{"formula": "bulk GaSb (F-43m) in which 1.56% of the gallium sites are occupied by magnesium (impurity density 2.7×10²⁰ cm⁻³)", "case": "periodically repeated neutral impurity, at the pure host's r2SCAN+rVV10 lattice constants, SOC not included", "xc": "TASK on r2SCAN geometries", "remark": "not checked against measurements", "number of free holes per dopant": 1}
{"formula": "bulk InAs (F-43m) in which 3.12% of the indium sites are occupied by calcium (impurity density 5.6×10²⁰ cm⁻³)", "case": "periodically repeated neutral impurity, at the pure host's r2SCAN+rVV10 lattice constants, SOC not included", "xc": "HSE06 on r2SCAN geometries", "remark": "not checked against measurements", "number of free holes per dopant": 1, "computed band gap of the undoped host [eV]": 0.381}
{"formula": "F-43m BAs with [C_As] = 1.1×10²¹ cm⁻³ (3.12% of As sites)", "case": "periodically repeated neutral dopants, lattice constants fixed at the undoped r2SCAN values, no SOC", "xc": "LAK on r2SCAN geometries", "remark": "not checked against measurements", "number of free holes per dopant": 1}